Simulation summary

Compound & Case & Theory & Remark & Vibrational frequency below which modes carry 50% of the phonon heat flux [THz] & MFP below which phonons contribute 50% of the lattice thermal conductivity [nm] \\
\hline
zinc-blende GeSi & F at an interstitial site, ordered host, 1×10²⁰ defects per cm³ in charge state +1, at 300 K, within the RTA, excluding free-carrier scattering & r2SCAN + T-matrix and Boltzmann transport & this method missed its lab check on dopants that give free carriers; the real, disordered material conducts heat much less well; rough, as an atom is too loosely held to be harmonic; its structure depends on the supercell's size & 2.0 & 420 \\
β-silicon nitride & As incorporated on the Si sublattice, charge state -3, off-site As (interstitial–vacancy-like), free-carrier scattering neglected, defect concentration 1×10²⁰ cm⁻³, 300 K, RTA & HSE06 (partly with r2SCAN force constants) + T-matrix and Boltzmann transport & the same calculation in r2SCAN missed its lab check on dopants that give free carriers; the defect's scattering is probably a little low; this method makes the pure crystal's conductivity far too high & 2.5 & 280 \\